DFT results

Crystal	Symmetry	System	Method	Remark	Result
CaZn3O4	Amm2	(010) surface, 11.8 Å film	PBEsol	-	electron affinity (EA) 4.05 eV
trigonal In3Ga2AlAs6	No. 156	neutral interstitial Ga (Ga_{i}), simulation box of 36 atoms	PBE	doubtful	net μ_spin per cell 0.324 Bohr magnetons; largest atomic spin magnetic moment 0.047 Bohr magnetons
beta-NaFeO2-type ZnGeN2 (0 1 0) surface	-	film thickness 9.7 Å	HSE06@PBE	-	ionization potential (IP) 6.94 eV
monoclinic PtPdGeSi (0 1 0) surface	No. 11	film thickness 7.2 Å	PBEsol	-	E_vac − E_F 4.77 eV